First-principles data

Sc3Al3N2O6 (C2/m) was studied in r²SCAN, where its mean distance from N to its 4 nearest neighbours equals 1.998 Å.
In$_4$As$_2$NP (Cm) was studied in r²SCAN, where its mean distance from N to its 4 nearest neighbours equals 2.284 Å and its mean distance from As to its 4 nearest neighbours equals 2.609 Å.
Within r²SCAN, In$_4$GaAsN$_4$ (Cm) is found to have a mean distance from N to its 4 nearest neighbours of 2.148 Å and a mean distance from As to its 4 nearest neighbours of 2.545 Å.
Within r²SCAN, Ga$_4$In$_2$AsN$_3$Sb$_2$ (P1) is found to have a mean distance from N to its 4 nearest neighbours of 2.117 Å.